Calculated properties

Compound; Functional; Remark; Energy of reaction with all species adsorbed separately [eV]
cyclo[CH(SiI2)CHCHCHCH]* ⟶ (Cp)* + SiI2* on Mo3Si(110) with Si termination; rev-vdW-DF2; not checked against measurements; 0.25
COOH* dissociation into CO* and OH* on the Al/Ni-terminated NiAl(110) surface; optB88-vdW//rev-vdW-DF2; not checked against measurements; -0.68